## CoPtO2 (R-3m)
PBEsol + Boltzmann transport results
remark: the same calculation in r2SCAN missed its lab check; may not be converged
electron mean free path in the a direction at 295 K, as the ρλ product over the electron-phonon resistivity: 53.8 nm
c-axis electron mean free path at 295 K, ρλ/ρ_ph: 28.8 nm
λ_e along a (current-weighted, T = 295 K): 56.6 nm
c-axis electron mean free path at 295 K (current-weighted average): 43.5 nm

## Nb3B4 (Immm, No. 71)
r2SCAN + spin-orbit coupling + Boltzmann transport results
remark: the same calculation in r2SCAN missed its lab check
electron mean free path in the a direction at 295 K, as the ρλ product over the electron-phonon resistivity: 11.0 nm
electron mean free path λ along b at 295 K, from the ρλ product and the phonon-limited resistivity: 10.4 nm
c-axis electron mean free path at 295 K, ρλ/ρ_ph: 11.0 nm
λ_e along a (current-weighted, T = 295 K): 11.7 nm
λ_e along b (current-weighted, T = 295 K): 11.3 nm
c-axis electron mean free path at 295 K (current-weighted average): 11.7 nm

## α-WB (I41/amd)
RPBE + Boltzmann transport results
remark: the same calculation in r2SCAN missed its lab check
electron mean free path in the a direction at 295 K, as the ρλ product over the electron-phonon resistivity: 6.11 nm
c-axis electron mean free path at 295 K, ρλ/ρ_ph: 6.79 nm
λ_e along a (current-weighted, T = 295 K): 6.69 nm
c-axis electron mean free path at 295 K (current-weighted average): 7.15 nm